Task: estimate the LDA result for Be15FeCu16 [Fm-3m].
Answer: density of states within about 0.4 eV of the Fermi level 0.329 states/eV per atom, spin polarisation near the Fermi level -20.60 % and largest spin moment on one atom 1.402 μB